Simulation summary

crystal; symmetry; case; method; result; experiment
IrInSn; No. 129; (101) facet; r2SCAN meta-GGA; "dissociative adsorption barrier of gas-phase H2O (r2SCAN) 0.31 eV; activation barrier Ea for H2O(ads) dissociation calculated with the r2SCAN functional 0.72 eV; r2SCAN TS energy for H2O dissociation relative to the gas-phase molecule and clean surface 0.31 eV; r2SCAN-calculated energy of nondissociative adsorption of H2O -0.41 eV; r2SCAN dissociative adsorption energy of H2O (adjacent fragments) -0.14 eV"; -
ilmenite-type ZnSiO3; No. 148; -; r2SCAN meta-GGA; formation energy from the elements -2.38 eV atom⁻¹; ZnSiO3 (orthorhombic, Pbca): formation enthalpy = -1232 kJ/mol
AgZn2InTe4; I-42m; -; r2SCAN meta-GGA; "mass density 5.74 g/cc; E_hull (compound itself excluded from the hull) 11 meV per atom; cohesive energy of the solid 2.62 eV atom⁻¹"; -
PbMgZn3Cl12; No. 149; -; rev-vdW-DF2; "mass density 3.55 g/cc; E_hull (compound itself excluded from the hull) 55 meV per atom"; -